First-principles data

1. Cr4Co2B [Fd-3m]: DFT-PBE V/N 11 Å3/atom